{"compound": "W on Cu's site in amorphous Cu50Zr50", "system": "mean over sites", "method": "RPBE on r2SCAN geometries", "remark": "not checked against measurements; a learned potential made the glass", "substitutional formation energy referenced to bulk W and bulk Cu [eV]": 1.09}
{"compound": "P on W's site in amorphous W4N", "system": "mean over sites", "method": "RPBE on r2SCAN geometries", "remark": "not checked against measurements; a learned potential made the glass", "substitutional formation energy referenced to bulk P and bulk W [eV]": -0.35}
{"compound": "Rh on one Si site 0.3 Å below the Si-terminated C49-TiSi2(021) surface", "system": "axes a < c < b", "method": "RPBE on rescaled rev-vdW-DF2 geometries", "remark": "the same calculation in rev-vdW-DF2 missed its lab check on pure metals; the real surface would probably be partly covered by its own adatoms", "substitution energy of Rh for Si relative to bulk Rh and bulk Si [eV]": -0.34, "impurity segregation energy, E(this site) − E(same site type 5.1 Å deep) [eV]": -0.30}
{"compound": "Nb in place of one Mo atom 1.4 Å below the Mo(100) surface", "method": "rev-vdW-DF2", "remark": "this method missed its lab check on pure metals", "substitution energy of Nb for Mo relative to bulk Nb and bulk Mo [eV]": -0.21, "impurity segregation energy, E(this site) − E(same site type 4.6 Å deep) [eV]": 0.00}
{"compound": "H in place of one Ni atom 4.4 Å below the Ni-terminated δ-Ni2Si(100) surface", "system": "axes b < a < c, H sits at the side of the vacancy, whose formation is included", "method": "RPBE on rescaled rev-vdW-DF2 geometries", "remark": "the same calculation in rev-vdW-DF2 missed its lab check on pure metals; the clean slab may be magnetic", "substitution energy of H for Ni, H from gaseous ½ H2, Ni returned to ferromagnetic solid Ni [eV]": 1.85}
{"compound": "substitutional Nb at the Ir site 2.3 Å below the Al/Ir-terminated IrAl(110) surface", "method": "rev-vdW-DF2", "remark": "this method missed its lab check on pure metals", "substitution energy of Nb for Ir relative to bulk Nb and bulk Ir [eV]": 1.55, "impurity segregation energy, E(this site) − E(same site type 4.4 Å deep) [eV]": -1.11}
{"compound": "rhenium in place of an tungsten atom in amorphous W2C", "system": "mean over sites", "method": "RPBE on r2SCAN geometries", "remark": "not checked against measurements; a learned potential made the glass", "substitutional formation energy referenced to bulk Re and bulk W [eV]": 0.25}
{"compound": "substitutional Rh impurity at a lattice site 1.8 Å beneath the (100) surface of Ir", "method": "rev-vdW-DF2", "remark": "this method missed its lab check on pure metals; the real surface reconstructs, unlike this one", "substitution energy of Rh for Ir relative to bulk Rh and bulk Ir [eV]": -0.06, "impurity segregation energy, E(this site) − E(same site type 3.8 Å deep) [eV]": 0.03}
{"compound": "single Sb_Ni substitutional defect in the first atomic layer of ferromagnetic Ni(111)", "method": "BEEF-vdW on rescaled rev-vdW-DF2 geometries", "remark": "the same calculation in rev-vdW-DF2 missed its lab check on pure metals", "Sb-for-Ni substitutional energy with μ(Sb) = E(SbH3, gas) − (3/2)E(H2, gas) and μ(Ni) = E(FM bulk Ni) per atom [eV]": -2.94, "impurity segregation energy, E(this site) − E(same site type 4.0 Å deep) [eV]": -1.57}
{"compound": "In substituting for one Co atom in the top layer of Co/Si-terminated CoSi2(110)", "system": "In relaxes off the site", "method": "r2SCAN+rVV10 on rescaled rev-vdW-DF2 geometries", "remark": "the same calculation in rev-vdW-DF2 missed its lab check on pure metals", "In-for-Co substitutional energy with μ(In) = E(InH3, gas) − (3/2)E(H2, gas) and μ(Co) = E(FM bulk Co) per atom [eV]": -1.55, "impurity segregation energy, E(this site) − E(same site type 3.8 Å deep) [eV]": -3.31}
{"compound": "substitutional Ga impurity at a lattice site 4.4 Å beneath the (10-11) surface of Ru", "method": "RPBE on rescaled rev-vdW-DF2 geometries", "remark": "the same calculation in rev-vdW-DF2 missed its lab check on pure metals", "ΔE for host + GaH3(g) → host with Ga in place of one Ru + 3/2 H2(g) + Ru(s) [eV]": -1.20}
{"compound": "tantalum in place of an tungsten atom in amorphous Ru46W28N26", "system": "mean over sites", "method": "PBEsol on r2SCAN geometries", "remark": "not checked against measurements; a learned potential made the glass; only 2 sites gave a value", "substitutional formation energy referenced to bulk Ta and bulk W [eV]": -1.23}